Ge1 Hf2 O8 Zr1 (space group I-42m) by r2SCAN meta-GGA -> NLO coefficient d<sub>powder</sub> 2.21 pm/V, maximum SHG coefficient d for parallel pump and harmonic polarizations 3.02 pm/V, Miller's delta 0.047 pm/V
Ag3 S4 Ta1 (space group P-43m) by r2SCAN meta-GGA -> NLO coefficient d<sub>powder</sub> 2.40 pm/V, maximum SHG coefficient d for parallel pump and harmonic polarizations 3.29 pm/V, refraction index 2.135, Miller's delta 0.053 pm/V
defect chalcopyrite CdAl2Se4 (space group I-4) by r2SCAN meta-GGA -> NLO coefficient d<sub>powder</sub> 13.4 pm/V, maximum SHG coefficient d for parallel pump and harmonic polarizations 18.4 pm/V, Miller's delta 0.137 pm/V
Ag3 Nb1 S4 (space group P-43m) by r2SCAN meta-GGA -> NLO coefficient d<sub>powder</sub> 2.75 pm/V, maximum SHG coefficient d for parallel pump and harmonic polarizations 3.76 pm/V, refraction index 2.197, Miller's delta 0.049 pm/V